First-principles data

Crystal & Space group & Case & Theory & Work function [eV] \\
\hline
Pt4Au5 & I4/mmm, tetragonal & (110) slab, 18.1 Å film & PBEsol & 5.72 \\